Computed values

r2SCAN meta-GGA run on polar orthorhombic hafnium dioxide [#29], Si_i center, most stable configuration on the diffusion path (remark: a rival form or path lies close; not checked against measurements) finished: relaxation volume in charge state +4 with the Fermi level at the valence band maximum = 18.3 Å3, trace of the relaxation volume tensor for q = +4, EF at the CBM = 25.5 Å3
r2SCAN meta-GGA run on NiSi [Pnma], Ir on Ni's site finished: ΔV_rel, 192-site supercell = 5.8 Å3, distance from the point-defect atom to the closest silicon atom = 2.34 Å, net atomic charge of the Ir defect atom from Bader analysis = -1.93 e